Simulation summary

GGA-PBEsol gives scheelite SrWO4 [I41/a] (remark: the highest polar mode's) a ν_TO(Γ) of 796 cm-1.
HSE gives anatase TiO2 [I41/amd] (remark: the highest polar mode's) a ν_TO(Γ) of 424 cm-1.
PBE+U predicts that FeGdO3 [Pnma] (remark: the highest polar mode's) has a ν_TO(Γ) of 508 cm-1.
PBEsol+U, on the crystal relaxed again in that, with a U of 3.9 eV on Mn gives rutile MnF2 [P42/mnm] (remark: the highest polar mode's) a ν_TO(Γ) of 348 cm-1.